* helium–gold neutral-atom pair in isolation, lowest-lying state found, measured from the free-atom dissociation limit: scalar-relativistic CCSD(T) (remark: not checked against measurements) interaction energy ΔE_int at 0.1 Å 9627.8 eV, interaction energy ΔE_int at 0.125 Å 6558.5 eV, interaction energy ΔE_int at 0.15 Å 4664.7 eV, interaction energy ΔE_int at 0.2 Å 2581.3 eV, interaction energy ΔE_int at 0.25 Å 1580.3 eV, interaction energy ΔE_int at 0.3 Å 1041.3 eV